Task: estimate the r²SCAN+rVV10 result for orthorhombic OsRuGe3 (space group Pnc2, #30).
Answer: density 11.15 g/cm³, energy above competing phases -7 meV/atom and cohesive energy 5.71 eV/atom